First-principles data

At the hybrid DFT (HSE06) level, Ni₅AuSn₆ [#148] (ε_biax = -2.25% in the (0001) plane) shows a computed band gap of 0.00 eV.
At the hybrid DFT (HSE06) level, V₂Ga₃ [#12] shows a volume of 14.3 Å³ per atom.
According to HISS, Pb₃ZnS₄ [#123] (remark: without LO-TO splitting) has a highest zone-center phonon frequency of 335 cm⁻¹.
At the SevenNet-0 (machine-learned potential) level, InAl₃NSb₃ [#160] shows a bulk modulus of 49 GPa.
At the PET-OMat-S+D3(BJ) (machine-learned potential) level, Sc₂GeS₄ [#166] shows a formation energy of -0.87 eV per atom.
According to DFT (r2SCAN), Nb2FeMn [Fm-3m] has a lowest optical phonon at the zone centre (negative if imaginary) of 213.1 cm⁻¹.
According to hybrid DFT (HSE06), Mo₃ZrSe₈ [#164] (cell parameters taken from Hf₃ZrSe₈) has a net magnetic moment of 0.50 μB per atom.
At the hybrid DFT (HSE06) level, Ba₂Mg₂Se₃S [#25] shows a density of 4.415 g/cm³, a mean distance to the nearest neighbour of 2.752 Å, a lattice constant a of 4.338 Å, a lattice constant b of 5.212 Å, a lattice constant c of 9.851 Å and a mean distance from S to its nearest neighbour of 2.590 Å.
At the PET-OMAD-S (machine-learned potential) level, TiTa₂W [#71] shows a highest zone-centre vibration of the computed cell of 220.2 cm⁻¹.
At the SevenNet-0 (machine-learned potential) level, Lu3CuAg2O6 [C2/m] shows a transverse speed of sound in a polycrystal of 1.907 km/s and an elastic Debye temperature of 257.3 K.
According to N12-SX, Sr₃PbO₄ [#38] has a computed smallest direct gap of 2.923 eV.
At the SevenNet-l3i5 (machine-learned potential) level, pyrite-type ZnO₂ (ε_biax = -4.5% in the (001) plane) shows an energy relative to the unstrained cell of 30.08 meV/atom and a mean in-plane stress, positive in tension of -11.32 GPa.